DFT results

Calculations on the gas-phase ligand-exchange reaction MoOF₄ + BCl₃ → MoOClF₃ + BCl₂F with ωB97X-D3(BJ) yield a d(Mo–Cl) of the new bond in the first product of 2.26 Å, a Mayer bond order (MBO) of the newly formed Mo–Cl bond in the first product of 1.08, a charge on Mo in the first product from Hirshfeld population analysis of 1.05 e, a newly formed B–F bond distance in product 2 of 1.32 Å, a Mayer bond order of the second product's new boron–fluorine bond of 1.27 and a Hirshfeld charge of the boron atom in the second product of 0.25 e.